Computed values

HfTiGe4 in #38 by GGA-PBEsol -> formation energy -0.53 eV per atom
CuAl2-type AgIn2 by PET-MAD-S 1.6 (machine-learned potential) -> formation energy -0.04 eV per atom
PdCuTe4 in P2/m by rSCAN (remark: doubtful: it includes the strain energy of another functional's geometry) -> formation energy -0.16 eV per atom
Sr2Sb2O4BrCl in #2, superlattice, 2/2 stacking by r2SCAN meta-GGA -> formation energy -2.28 eV per atom
LaCuZn2Ge in #44 by AM05 (remark: doubtful: it includes the strain energy of another functional's geometry) -> formation energy -0.39 eV per atom
SrNi2Ge in #166 by PET-OMat-S (machine-learned potential) -> formation energy -0.41 eV per atom
NbS2H in #160 by rev-vdW-DF2 -> formation energy -1.05 eV per atom
YScAu2Cd2 in #99, superlattice, 2/2 stacking by GGA-PBEsol -> formation energy -0.54 eV per atom
KAu2As in #122 by r2SCAN meta-GGA -> formation energy -0.34 eV per atom
Hf2CoNi in #38 by RPA@r²SCAN -> formation energy -0.39 eV per atom
TaRuSi in #187 by PET-OMat-S (machine-learned potential) -> formation energy -0.51 eV per atom
MnWO4 in P2/c by r²SCAN+rVV10 (remark: not the ground state) -> formation energy -2.35 eV per atom [lab value: formation enthalpy = -1305.8 kJ/mol (monoclinic, 298 K)]
MnCoSi in #62 by optB88-vdW (remark: doubtful: it includes the strain energy of another functional's geometry) -> formation energy -0.36 eV per atom
Cu5Au5Sn2 in #3, superlattice, 1/1 stacking by SevenNet-0 (machine-learned potential) -> formation energy -0.02 eV per atom
Sc4Mn2Fe2Si3Ge in #6, superlattice, 2/2 stacking by PET-OMat-S (machine-learned potential) -> formation energy -0.62 eV per atom
AgBi in Pmma by BLYP -> formation energy 0.15 eV per atom